Simulation summary

Y3In3Al [C2/m] by DFT (r2SCAN) => net magnetization 0.00 μB per atom
CaLa3Co [Pm-3m] by DFT (r2SCAN) => lightness (L*) 80, CIELAB a* (+ red, − green) -5, b* value 1, CIELAB chroma C* 5
AgZnCoF6 [Cc] by r2SCAN+U => Co–F nearest-neighbor distance 1.92 Å, Zn–F nearest-neighbor distance 2.01 Å, Ag–F nearest-neighbor distance 2.41 Å
K2Pd3US6 [Fmmm] by DFT (r2SCAN) => VBM-referenced center of mass of the occupied U 5f partial DOS -0.96 eV, S 3p orbital occupancy per atom 4.6, VBM-referenced center of mass of the occupied S 3p partial DOS -3.36 eV
Ca6Si2Bi [Immm] by DFT (r2SCAN) => 450 nm reflectance 51 %, 550 nm reflectance 40 %, 633 nm reflectance 39 %, 650 nm reflectance 40 %
Mg(BC4N4)2·2H2O [I-42d] by hybrid DFT (HSE06) => computed electronic band gap 7.30 eV
Ca3PdAg2 [Cmmm] by DFT (r2SCAN) => Ca 3d partial density of states at the Fermi level per eV per Ca atom 0.61, Pd 4d partial density of states at the Fermi level per eV per Pd atom 0.078, Ag 4d partial density of states at the Fermi level per eV per Ag atom 0.024
TlLa5Te4 [I4/m] by r2SCAN+rVV10 => Vzz(Tl) 8.65 ×10²¹ V/m², Tl-site field-gradient asymmetry parameter 0.00, Vzz(Te) 2.74 ×10²¹ V/m², Te-site field-gradient asymmetry parameter 0.47
RbCr2PaO8 [C2/m] by r2SCAN shifted to the HSE06 gap => refractive index in the long-wavelength limit 1.96, clamped-ion dielectric permittivity ε(∞) 3.82, refractive index n (λ = 589 nm) 2.16, zero-frequency electronic birefringence Δn(0) 0.072, birefringence at 589 nm 0.161, energy at which direct absorption first reaches 1 per micrometre 2.35 eV
KNiPuF6 [P312] by hybrid DFT (HSE06) => computed smallest direct gap 3.83 eV
C14H17N5O [P-1] by r2SCAN+rVV10 => volume per atom 8.7 Å³ per atom
Cu2TiS3 [C2/m] by DFT (r2SCAN) => hole mass 9° off the ab-plane normal 0.73 m0, hole effective mass along [010] 0.89 m0, valence-band hole effective mass at an angle of 9° to a 1.1 m0